DFT results

| Compound | Symmetry | Case | Theory | Energy relative to the unstrained structure [meV/atom] | Average in-plane normal stress (+ tensile, − compressive) [GPa] |
|---|---|---|---|---|---|
| K2ZnGeCl6 | R3 | -1.5% biaxial strain in the (10-10) plane | DFT-PBEsol | 0.298 | -0.102 |
| NaLiCuPS4 | #82 | (001)-plane biaxial strain: +1.6%, cell clamped out of plane | r2SCAN+D3(BJ) | 3.432 | 1.730 |